Calculated properties

formula	space group	theory	computed least direct gap [eV]
AuAgPS₃	C2	hybrid DFT (HSE06)	1.77